Computed values

* HfNiGe2Si2 in F222, on the lattice of TiNiGe2Si2: PBE density of states within about 0.2 eV of the Fermi energy 0.533 states/eV per atom
* Ti2HfCN2 in P3m1: AM05 density of states within about 0.2 eV of the Fermi energy 0.361 states/eV per atom